DFT results

ruthenium [P63/mmc, hexagonal], random distribution of Ag on the Ru sublattice, concentration of 12.0 per 100 host sites
functional: PBEsol
minimum Ag–Ag nearest-neighbor distance: 2.65 Å
shortest Ag–Ru distance: 2.60 Å
minimum Ru–Ru nearest-neighbor distance: 2.50 Å